Relaxed structures from a DFT study of the reaction O-ZnCl* + Sb(SiMe3)3 → O-Zn(Sb(SiMe3)2)* + SiMe3Cl (ligand swap with a co-reactant; following O-H* + ZnCl2 → O-ZnCl* + HCl; the grafted Zn is bonded to one O and one OH of the surface) on α-cristobalite SiO2(101) with 4.9 single silanols per nm²

They can include metastable forms and reference structures, such as a clean host or a free molecule. Learned potentials proposed many of the starting structures, and made any amorphous part.

A slab (C6H33O64SbSi34Zn), relaxed in r2SCAN+rVV10 with the first 40 atoms held:
139
Lattice="12.8567 0 0 -2.0524 12.6918 0 0 0 27.5" pbc="T T F"
H 7.08 2.814 6
H 3.353 5.987 6
H -0.375 9.16 6
H 8.755 12.333 6
H 1.73 0.184 6.474
H 10.859 3.357 6.474
H 7.132 6.53 6.474
H 3.405 9.703 6.474
O 5.86 1.102 7.332
O 2.133 4.275 7.332
O 11.262 7.448 7.332
O 7.535 10.621 7.332
Si 6.589 2.542 7.355
Si 2.862 5.715 7.355
Si -0.866 8.888 7.355
Si 8.264 12.061 7.355
Si 2.254 0.294 7.843
O 9.266 0.518 7.774
Si 11.383 3.467 7.843
O 5.539 3.691 7.774
Si 7.656 6.64 7.843
O 1.812 6.864 7.774
Si 3.929 9.813 7.843
O 10.942 10.037 7.774
O 0 2.816 7.898
O 9.129 5.989 7.898
O 5.402 9.162 7.898
O 1.675 12.335 7.898
Si 5.232 0.017 8.345
O 2.383 1.84 8.29
Si 1.505 3.19 8.345
O 11.512 5.013 8.29
Si 10.634 6.363 8.345
O 7.785 8.186 8.29
Si 6.907 9.536 8.345
O 4.058 11.358 8.29
O 7.806 2.577 8.414
O 4.078 5.75 8.414
O 0.351 8.923 8.414
O 9.48 12.096 8.414
Si 9.102 1.719 8.849
Si 5.379 4.893 8.849
O 10.41 2.67 8.866
O 6.681 5.848 8.865
Si 1.648 8.065 8.859
O 2.955 9.014 8.863
Si 10.779 11.243 8.852
O -0.773 12.193 8.865
O 5.261 0.654 9.825
O 1.546 3.802 9.837
O 10.684 7.005 9.821
O 6.919 10.155 9.838
O 8.88 1.148 10.342
O 5.201 4.306 10.344
O 1.438 7.497 10.358
O 10.552 10.722 10.364
O 9.278 5.268 11.193
O 1.844 11.582 11.203
Si 4.64 0.322 11.274
O 0.153 2.078 11.251
Si 0.909 3.512 11.285
Si 10.029 6.703 11.257
O 5.506 8.478 11.286
Si 6.288 9.896 11.3
O -0.13 4.69 11.643
O 8.981 7.875 11.609
O 3.578 1.493 11.652
O 5.284 11.099 11.678
Si 9.418 1.314 11.857
Si 5.713 4.503 11.867
Si 1.935 7.662 11.894
Si 11.081 10.831 11.888
O 10.889 0.659 11.984
O -0.297 10.222 12.01
O 7.19 3.897 12.089
O 3.409 7.026 12.065
O 9.57 2.872 12.271
Si 8.739 4.254 12.343
O 5.797 6.057 12.277
O 2.041 9.205 12.339
O 5.811 0.392 12.38
Si 12.398 1.073 12.366
O 2.086 3.523 12.402
O 11.187 6.712 12.385
Si 4.936 7.425 12.385
O 7.475 9.885 12.401
Si 1.241 10.615 12.381
O -1.676 12.373 12.428
Si 3.424 2.678 12.725
O 4.683 3.677 12.81
Si -0.36 5.84 12.764
O 0.912 6.829 12.841
Si 8.782 9.004 12.755
O 10.063 9.991 12.823
Si 5.079 12.249 12.807
O 8.411 0.545 12.85
O 12.506 1.897 13.769
O 8.943 4.977 13.795
O 1.416 11.35 13.781
O 5.03 8.053 13.876
H 9.844 4.95 14.146
O 3.239 1.904 14.174
O -0.711 5.117 14.183
H 8.654 7.32 14.209
H 5.898 8.309 14.205
O 8.501 8.273 14.182
H -0.45 4.19 14.258
O 4.906 11.634 14.293
H 4.09 11.145 14.445
H -0.146 1.432 14.595
H 9.215 11.66 14.733
Zn 0.4 12.521 14.74
H -1.03 9.744 14.806
H 2.994 2.441 14.936
H 10.828 8.623 15.723
H 8.356 10.455 15.688
C -1.356 9.481 15.813
C 9.015 11.325 15.754
H 4.916 0.515 16.265
H 8.473 12.122 16.268
H -0.478 9.17 16.38
H 1.762 10.327 16.691
Si 10.59 10.877 16.664
Sb 1.107 0.414 16.769
C 4.677 0.758 17.305
H 4.443 1.825 17.354
C 1.667 10.589 17.747
H 5.587 0.594 17.89
Si 1.23 12.394 17.986
H 0.92 9.929 18.193
H 2.626 10.383 18.233
H 9.532 9.466 18.391
C 10.17 10.355 18.415
H 11.066 10.106 18.988
H 9.634 11.14 18.951
C 3.066 0.057 19.812
H 2.83 1.108 19.985
H 0.208 12.151 20.242
H 1.934 12.514 20.355

A slab (C6H33O64SbSi34Zn), relaxed in r2SCAN+rVV10 with the first 40 atoms held:
139
Lattice="12.8567 0 0 -2.0524 12.6918 0 0 0 27.5" pbc="T T F"
H 7.08 2.814 6
H 3.353 5.987 6
H -0.375 9.16 6
H 8.755 12.333 6
H 1.73 0.184 6.474
H 10.859 3.357 6.474
H 7.132 6.53 6.474
H 3.405 9.703 6.474
O 5.86 1.102 7.332
O 2.133 4.275 7.332
O 11.262 7.448 7.332
O 7.535 10.621 7.332
Si 6.589 2.542 7.355
Si 2.862 5.715 7.355
Si -0.866 8.888 7.355
Si 8.264 12.061 7.355
Si 2.254 0.294 7.843
O 9.266 0.518 7.774
Si 11.383 3.467 7.843
O 5.539 3.691 7.774
Si 7.656 6.64 7.843
O 1.812 6.864 7.774
Si 3.929 9.813 7.843
O 10.942 10.037 7.774
O 0 2.816 7.898
O 9.129 5.989 7.898
O 5.402 9.162 7.898
O 1.675 12.335 7.898
Si 5.232 0.017 8.345
O 2.383 1.84 8.29
Si 1.505 3.19 8.345
O 11.512 5.013 8.29
Si 10.634 6.363 8.345
O 7.785 8.186 8.29
Si 6.907 9.536 8.345
O 4.058 11.358 8.29
O 7.806 2.577 8.414
O 4.078 5.75 8.414
O 0.351 8.923 8.414
O 9.48 12.096 8.414
Si 9.102 1.719 8.849
Si 5.379 4.893 8.849
O 10.41 2.669 8.866
O 6.681 5.848 8.865
Si 1.648 8.064 8.859
O 2.955 9.014 8.863
Si 10.779 11.243 8.852
O -0.773 12.193 8.865
O 5.259 0.655 9.825
O 1.547 3.803 9.837
O 10.685 7.004 9.821
O 6.918 10.153 9.838
O 8.877 1.149 10.342
O 5.2 4.307 10.345
O 1.435 7.497 10.358
O 10.555 10.722 10.365
O 0.155 2.076 11.249
O 9.279 5.266 11.191
O 1.847 11.58 11.205
Si 4.641 0.321 11.275
Si 0.91 3.511 11.285
Si 10.029 6.701 11.256
O 5.507 8.475 11.288
Si 6.288 9.894 11.301
O -0.131 4.688 11.643
O 8.98 7.873 11.606
O 3.578 1.49 11.656
O 5.285 11.096 11.679
Si 9.418 1.313 11.857
Si 5.711 4.502 11.868
Si 1.933 7.66 11.894
Si 11.081 10.831 11.89
O 10.889 0.659 11.98
O -0.296 10.226 12.016
O 7.189 3.896 12.087
O 3.407 7.023 12.061
O 9.568 2.871 12.272
Si 8.738 4.253 12.342
O 5.795 6.055 12.28
O 2.041 9.203 12.342
O 5.815 0.394 12.377
Si 12.396 1.073 12.364
O 2.086 3.522 12.403
O 11.186 6.709 12.384
Si 4.933 7.423 12.385
O 7.475 9.881 12.403
Si 1.243 10.614 12.384
O -1.679 12.373 12.43
Si 3.423 2.676 12.728
O 4.683 3.673 12.811
Si -0.361 5.838 12.764
O 0.911 6.827 12.841
Si 8.782 9 12.754
O 10.062 9.988 12.822
Si 5.08 12.248 12.808
O 8.413 0.541 12.851
O 12.502 1.903 13.764
O 8.94 4.979 13.792
O 1.424 11.35 13.783
O 5.019 8.051 13.876
H 9.841 4.953 14.145
O 3.235 1.905 14.18
O -0.71 5.112 14.183
H 8.645 7.309 14.199
H 5.883 8.321 14.206
O 8.507 8.264 14.18
H -0.457 4.183 14.251
O 4.9 11.634 14.293
H 4.07 11.17 14.449
H -0.176 1.439 14.595
H 9.166 11.628 14.733
Zn 0.405 12.516 14.747
H -1.042 9.734 14.79
H 2.963 2.443 14.932
H 10.822 8.606 15.704
H 8.334 10.409 15.694
C -1.367 9.469 15.797
C 8.981 11.289 15.755
H 8.434 12.077 16.277
H -0.488 9.163 16.364
H 4.865 0.724 16.511
Si 10.57 10.858 16.65
Sb 1.071 0.404 16.749
H 1.82 10.432 16.657
C 4.566 0.865 17.554
H 4.277 1.91 17.683
C 1.674 10.626 17.723
H 0.948 9.903 18.098
Si 1.135 12.388 18.059
H 5.451 0.687 18.172
H 2.625 10.438 18.232
H 9.539 9.449 18.397
C 10.176 10.338 18.408
H 11.082 10.091 18.966
H 9.648 11.123 18.952
C 0.775 12.589 19.887
H 2.547 0.924 20.126
H -0.041 11.938 20.205
H 1.66 12.333 20.477

A slab (C6H33O64SbSi34Zn), relaxed in r2SCAN+rVV10 with the first 40 atoms held:
139
Lattice="12.8567 0 0 -2.0524 12.6918 0 0 0 27.5" pbc="T T F"
H 7.08 2.814 6
H 3.353 5.987 6
H -0.375 9.16 6
H 8.755 12.333 6
H 1.73 0.184 6.474
H 10.859 3.357 6.474
H 7.132 6.53 6.474
H 3.405 9.703 6.474
O 5.86 1.102 7.332
O 2.133 4.275 7.332
O 11.262 7.448 7.332
O 7.535 10.621 7.332
Si 6.589 2.542 7.355
Si 2.862 5.715 7.355
Si -0.866 8.888 7.355
Si 8.264 12.061 7.355
Si 2.254 0.294 7.843
O 9.266 0.518 7.774
Si 11.383 3.467 7.843
O 5.539 3.691 7.774
Si 7.656 6.64 7.843
O 1.812 6.864 7.774
Si 3.929 9.813 7.843
O 10.942 10.037 7.774
O 0 2.816 7.898
O 9.129 5.989 7.898
O 5.402 9.162 7.898
O 1.675 12.335 7.898
Si 5.232 0.017 8.345
O 2.383 1.84 8.29
Si 1.505 3.19 8.345
O 11.512 5.013 8.29
Si 10.634 6.363 8.345
O 7.785 8.186 8.29
Si 6.907 9.536 8.345
O 4.058 11.358 8.29
O 7.806 2.577 8.414
O 4.078 5.75 8.414
O 0.351 8.923 8.414
O 9.48 12.096 8.414
Si 9.1 1.718 8.849
O 10.408 2.668 8.868
Si 5.379 4.894 8.856
O 6.682 5.848 8.864
Si 1.65 8.069 8.859
O 2.958 9.016 8.862
Si 10.779 11.238 8.856
O -0.777 12.196 8.864
O 5.264 0.654 9.821
O 1.523 3.794 9.843
O 10.646 6.993 9.831
O 6.964 10.179 9.817
O 8.854 1.142 10.338
O 5.197 4.348 10.367
O 1.452 7.541 10.374
O 10.58 10.68 10.359
Si 4.563 0.397 11.247
O 5.498 8.478 11.185
Si 6.267 9.902 11.233
O 1.726 11.679 11.218
O 0.035 2.181 11.307
Si 0.873 3.57 11.301
O 9.243 5.291 11.259
Si 9.991 6.73 11.277
O 5.215 11.093 11.526
O 3.568 1.629 11.556
O -0.113 4.808 11.622
O 8.951 7.919 11.624
Si 9.352 1.301 11.866
Si 5.659 4.545 11.91
Si 1.919 7.764 11.914
Si 11.058 10.86 11.899
O 10.822 0.663 12.027
O 3.395 7.143 12.133
O -0.327 10.265 12.127
O 7.135 3.947 12.157
O 9.471 2.852 12.297
O 5.755 6.106 12.325
O 2.036 9.313 12.342
O -1.717 12.423 12.325
O 5.741 0.412 12.369
Si 12.338 1.098 12.372
O 2.027 3.55 12.433
Si 8.693 4.265 12.399
O 11.154 6.771 12.4
Si 4.943 7.498 12.359
O 7.403 9.932 12.383
Si 1.207 10.713 12.441
Si 8.725 9.067 12.748
Si 4.988 12.204 12.673
O 8.329 0.473 12.818
Si 3.374 2.705 12.755
O 4.609 3.746 12.84
Si -0.367 5.932 12.762
O 9.998 10.057 12.83
O 0.884 6.947 12.856
O 12.478 1.826 13.826
O 5.168 8.279 13.784
O 1.412 11.485 13.817
O 8.943 4.948 13.859
H 2.996 0.981 14.089
H 4.872 10.447 14.074
O 4.639 11.391 14.064
O 3.258 1.911 14.164
H 9.857 4.926 14.175
O -0.717 5.209 14.18
H 6.058 8.207 14.16
O 8.357 8.373 14.178
H -0.258 4.385 14.378
H 8.749 7.514 14.367
H 6.085 2.106 14.546
H 12.408 1.278 14.61
H 7.655 1.653 15.227
H 7.135 3.341 15.242
Zn 2.659 11.774 15.156
C 6.791 2.307 15.354
H 6.621 12.05 15.505
H 4.96 9.328 16.17
H 3.735 2.936 16.401
C 6.854 12.081 16.569
H 7.784 11.525 16.73
H 9.088 0.429 16.846
Si 5.979 2.086 17.028
H 4.781 4.243 16.97
C 4.484 3.205 17.147
H 6.342 9.001 17.222
C 5.361 9.484 17.173
Sb 3.147 12.359 17.54
Si 5.509 11.301 17.626
H 4.696 8.965 17.868
H 4.024 3.148 18.135
H 8.112 1.977 18.341
H 7.476 3.621 18.254
C 7.196 2.57 18.375
H 6.759 2.453 19.368
C 6.057 11.421 19.417
H 7.034 10.946 19.547
H 6.145 12.459 19.742
H 5.348 10.925 20.082
